[HSE06] c-Si, substitutional sulfur atom adjacent to a carbon interstitial, charge +1, spin 1/2, about Cs symmetry, nucleus: Si with 1 C at 1.89 Å and 3 Si at 2.35 to 2.43 Å, 1.89 Å from the atom with the most spin (remark: the isotropic part lacks core polarization): ²⁹Si Fermi contact term = 31.6 MHz, anisotropic HF interaction constant b for ²⁹Si (defined by A∥ = a + 2b) = 0.94 MHz
[TASK] an O vacancy near the interface of amorphous HfO2 on amorphous In2O3, 1.3 Å into the amorphous In2O3 from interface 1, at a site bonded to 1 Hf + 3 In (remark: one site in one model; shallow levels aren't counted; a nearby site is lower; a lower state of another sort isn't counted; a lower structure may be missing): stable defect charge from VBM to CBM of amorphous In2O3 = 2 e
[ωB97M-V/SMD//B3LYP-D4 with 12 explicit outer waters] [Pd(NH2OH)(H2O)3]²⁺(aq) ⇌ [Pd(NH2OH)(OH)(H2O)2]⁺(aq) + H⁺(aq), ligand, in any protonation state: hydroxylamine (remark: this method missed its lab check; the method's mean absolute error on like measurements is 1.6 log units; a structure keeps a stray imaginary mode): pKa (25 °C) = 2.8, standard reaction free energy ΔG° at 25 °C = 15.8 kJ mol⁻¹
[rev-vdW-DF2] reaction RuCp(CO)2* → Ru(CO)2* + (Cp)* on Ru(0001) (remark: this method missed its lab check; a much lower path may exist; DFT didn't follow the whole path): transition-state energy relative to the adsorbed reactant = 1.19 eV
[r2SCAN] a-InGaZnO4 (cooling rate 3 K/ps), O atom (bonded to 2 In and 2 Zn; 2.98 Å from the defect) at an O vacancy holding two H (charge 0; as two H on metals; the missing O was bonded to 2 In, 1 Ga and 1 Zn; nearest metals Ga at 1.7 Å, Zn at 2.0 Å, In at 2.2 Å, In at 2.6 Å and Zn at 3.3 Å) (remark: such values missed their lab check; a learned potential made the glass): C_Q(¹⁷O) = -1.74 MHz, quadrupolar asymmetry parameter η_Q = 0.74
[PBE0-D3(BJ)//ωB97X-D3(BJ)] gas-phase dissociation SiMe(CF3) → SiMe + CF3 (remark: not checked against measurements): BDE(0 K) = 2.94 eV
[r2SCAN ΔSCF on r2SCAN+rVV10 geometries] α-cristobalite SiO2(101) with 4.9 single silanols per nm², C atom (in a molecule with no bond to the surface; bonded to 2 O and C) of intact adsorbed tBuCOOH, coverage 0.61 per nm² (remark: not checked against measurements): core-level C 1s binding-energy shift (relative to C bonded to 2 O and C in gaseous tBuCOOH) = 0.14 eV, initial-state part of the C 1s shift (relative to C bonded to 2 O and C in gaseous tBuCOOH) = 1.03 eV, final-state (screening) part of the C 1s shift (relative to C bonded to 2 O and C in gaseous tBuCOOH) = -0.89 eV
[PBE0-D3(BJ) on r2SCAN+rVV10 geometries] organosilicate glass (SiCOH) with CH3/Si = 2/3 (Si27C18O45H54 model), one NH3 molecule, at one cell's lowest site, centred 2.29 Å from the nearest atom of the undisturbed glass, closest contact N to Si 2.03 Å (remark: not checked against measurements; the glass is a bond-switching model): solution energy E_sol (gas-phase reference, negative = bound) = -0.47 eV